According to r2SCAN+rVV10//rev-vdW-DF2, NH$_2$ adsorbed on Ir(111) precovered with 1.9 hfac per nm² (1.61 nm² cell, hfac: hexafluoroacetylacetonate) (remark: the same calculation in rev-vdW-DF2 missed its lab check on clean surfaces; the layer rearranges into a higher form than its reference, and a lower one may exist) has a ΔE$_{form}$ (ref. NH$_3$(g) and H$_2$(g)) of -0.82 eV.